When Mn2Cr3GaS8 [R-3m, no. 166] is calculated with DFT-LDA (remark: not the ground state; doubtful: the run may have ended in a false, metastable or unconverged electronic or spin state), the density of states within about 0.4 eV of the Fermi level is 1.778 states/eV per atom and the largest spin moment on one atom is 0.000 μB.